Computed values

Calculations on InTi3N [Cmmm] with PBEsol yield a lowest ω_opt(Γ) (< 0 if imaginary) of 63.50 cm⁻¹, a λ of 0.612 and an electronic mean free path ℓ at 300 K of 2.454 nm.